Calculated properties

compound & symmetry & system & method & remark & result & experimental value \\
\hline
hexagonal Be5 N2 O2 & P6$_3$/mmc & - & r2SCAN & - & electronic permittivity by r2SCAN 3.63 & - \\
hexagonal Be1 C1 Ti1 & P6$_3$/mmc & - & r2SCAN & - & volume 8.6 Å³/atom & - \\
orthorhombic Al1 Mo1 P1 & Fdd2 & - & r2SCAN & - & volume 13.7 Å³/atom & - \\
hexagonal Hf2 In1 P1 & P6$_3$/mmc & (10$\bar{1}$2) surface plane & r2SCAN & - & surface energy 1.49 J/m2 & - \\
monoclinic As2 Cd1 Mg1 Zn1 & P2$_1$/m & - & r2SCAN+rVV10 & - & lattice thermal conductivity along a at 300 K by the Boltzmann equation in r2SCAN 1.02 W/(m K); lattice thermal conductivity along b at 300 K by the Boltzmann equation in r2SCAN 1.53 W/(m K); lattice thermal conductivity along c at 300 K by the Boltzmann equation in r2SCAN 0.95 W/(m K); free path beyond which half of the heat is carried at 300 K by the Boltzmann equation in r2SCAN 10.8 nm; mean lattice thermal conductivity with one isotope of each element at 300 K by the Boltzmann equation in r2SCAN 1.17 W/(m K); share of the heat-carrying phonons' scattering that is by four-phonon collisions at 300 K by the Boltzmann equation in r2SCAN 13.9 % & - \\
monoclinic Au1 Li2 Ta1 Te4 & C2/m & - & r2SCAN & - & volume 25.0 Å³/atom & - \\
MgAl3B8 & P6/mmm & no spin & r2SCAN & - & density 3.10 g/cm³; cohesive energy 5.28 eV/atom; states at Fermi level 0.085 per eV per atom & - \\
beta-NaFeO$_2$ & - & - & r2SCAN+U & - & density 3.39 g/cm³; energy above competing phases -53 meV/atom & density = 3.36 g/cm³ (β, orthorhombic, calculated from X-ray cell) \\
Cd4TeS3 & P-4m2 & - & r2SCAN & - & density 5.07 g/cm³; cohesive energy 2.64 eV/atom & - \\
Cu2CdSiSe2S2 & C2 & - & r2SCAN & - & volume 20.6 Å³/atom & - \\
hexagonal WSi$_2$ & - & - & Boltzmann transport with scattering in proportion to the density of states (r2SCAN's bands fitted to HSE06's, with spin-orbit coupling) & - & Seebeck coefficient without doping at 600 K, with scattering in proportion to the density of states 14 μV/K; Seebeck coefficient with 10²⁰ electrons per cm³ at 600 K, with scattering in proportion to the density of states -130 μV/K; Seebeck coefficient with 10²⁰ holes per cm³ at 600 K, with scattering in proportion to the density of states 148 μV/K & - \\
monoclinic Ba4 Bi2 Cd2 O12 & Pm & - & r2SCAN+rVV10 & - & formation energy -1.90 eV/atom & - \\
ScMnPt2 & P4/mmm & (111) surface & r2SCAN & - & work function 4.23 eV & - \\
monoclinic La1 Nb1 Ni1 O6 Sr1 & P2$_1$/m & - & a learned potential, harmonic, on a structure that the potential relaxed and DFT didn't & - & lowest optical phonon at Γ (negative if imaginary) by a learned potential 99 cm⁻¹; highest phonon at Γ without the LO shift by a learned potential 816 cm⁻¹; lowest phonon among the waves that double the cell (negative if imaginary) by a learned potential 45 cm⁻¹; most imaginary phonon (negative, or 0 if there is none) by a learned potential 0 cm⁻¹; top of the phonon spectrum by a learned potential 819 cm⁻¹; mean phonon frequency by a learned potential 322 cm⁻¹ & - \\
normal spinel MgIn$_2$S$_4$ & - & (100) surface plane & r2SCAN & may be polar & surface energy 0.76 J/m2 & - \\
hexagonal Cu2 Na2 S1 Se1 & P$\bar{6}$m2 & - & r2SCAN+rVV10 & - & density 4.27 g/cm³; energy above competing phases 42 meV/atom; cohesive energy 3.46 eV/atom & - \\
PtZnSn & F-43m & - & r2SCAN & - & formation energy -0.49 eV/atom & - \\
monoclinic Ga1 Pd8 Pt2 & C2/m & - & r2SCAN & - & phonon-limited resistivity at 300 K along the best direction in r2SCAN 20.97 μΩ cm & - \\
hexagonal Cs1 O2 Y1 & P6$_3$/mmc & - & r2SCAN0 & - & formation energy -2.90 eV/atom & - \\
hexagonal Bi3 Cu1 In1 Pt4 & P$\bar{6}$m2 & - & r2SCAN & - & volume 20.7 Å³/atom & - \\
triclinic Hf4 O11 Te1 & P$\bar{1}$ & temperature: 300 & Boltzmann equation in PET-MAD, on a structure that the potential relaxed and DFT didn't & - & share of the lattice thermal conductivity that is tunnelling between modes at 300 K by the Boltzmann equation in a learned potential 11.09 %; share of the heat-carrying phonons' scattering that is by four-phonon collisions at 300 K by the Boltzmann equation in a learned potential 7.9 %; free path beyond which half of the heat is carried at 300 K by the Boltzmann equation in a learned potential 27.6 nm; lattice thermal conductivity along a at 300 K by the Boltzmann equation in a learned potential 3.32 W/(m K); lattice thermal conductivity along b at 300 K by the Boltzmann equation in a learned potential 7.28 W/(m K); lattice thermal conductivity along c at 300 K by the Boltzmann equation in a learned potential 3.08 W/(m K) & - \\
langbeinite-type Cs$_2$Ni$_2$Mo$_3$O$_{12}$ & - & - & r2SCAN+U & - & formation energy -1.93 eV/atom & - \\
orthorhombic Al1 C1 N1 Si1 & Pmn2$_1$ & - & r2SCAN & - & formation energy -0.94 eV/atom & - \\
rhombohedral Ba4 K1 Nb4 O24 Rb3 Ti4 & R3m & - & PBEsol & - & formation energy -2.88 eV/atom & - \\
hexagonal Cd1 Cu4 Sn1 & P6$_3$mc & - & r2SCAN & - & shear modulus 35 GPa; Young's modulus 95 GPa & - \\
Cd4SnP2Se3 & I-4m2 & temperature: 300 & Boltzmann equation in PET-MAD, on a structure that the potential relaxed and DFT didn't & - & share of the lattice thermal conductivity that is tunnelling between modes at 300 K by the Boltzmann equation in a learned potential 1.40 %; share of the heat-carrying phonons' scattering that is by four-phonon collisions at 300 K by the Boltzmann equation in a learned potential 21.1 %; free path beyond which half of the heat is carried at 300 K by the Boltzmann equation in a learned potential 219.5 nm; lattice thermal conductivity along a at 300 K by the Boltzmann equation in a learned potential 6.88 W/(m K); lattice thermal conductivity along b at 300 K by the Boltzmann equation in a learned potential 6.88 W/(m K); lattice thermal conductivity along c at 300 K by the Boltzmann equation in a learned potential 5.02 W/(m K) & - \\
orthorhombic Rb2 Sb4 Zn5 & Cmcm & (100) surface plane & r2SCAN & - & surface energy 0.28 J/m2 & - \\
Ac2InGe2 & P4/mbm & - & PBEsol & - & density 8.43 g/cm³; energy above competing phases -28 meV/atom; states at Fermi level 0.53 per eV per atom & - \\
tetragonal Ba2 Pd1 & I4$_1$/amd & - & r2SCAN & - & volume 46.1 Å³/atom & - \\
tetragonal Pd5 Si1 Sn1 & P4/mmm & (101) surface plane & r2SCAN & - & surface energy 1.54 J/m2 & - \\
Be4SnAs11 & C2/m & - & HSE06 & - & calculated least direct gap 0.57 eV & - \\
rhombohedral Bi4 Cu1 Ir7 Se11 Sn1 & R3 & - & r2SCAN+rVV10 & - & bulk modulus 129 GPa & - \\